Calculated properties

With GGA-PBEsol, we obtain for CdZn2SSe2 [I-4m2] (remark: doubtful) a mean electronic relative permittivity of 7.292 and a long-wavelength refractive index (mean over directions) of 2.700.